Simulation summary

Li4CuAgSb2 in P-4m2 was studied in r2SCAN, where its calculated density equals 5.46 g/cc, its decomposition energy (negative if stable) equals 21 meV/atom and its cohesive energy equals 2.76 eV atom⁻¹.

Cu2In5O4Cl4 in Pmmn was studied in r2SCAN, for the best-conducting or the mean polarisation, where its energy of the lowest-lying plasmon mode for the most conducting or the mean polarization equals 2.20 eV.